Calculated properties

compound  method  remark  dissociation energy at 0 K [eV]
removal of one neutral fluorine atom from PH₂F⁺ in vacuum to leave PH₂⁺  ωB97M-V//ωB97X-D3(BJ)  not checked against measurements  4.48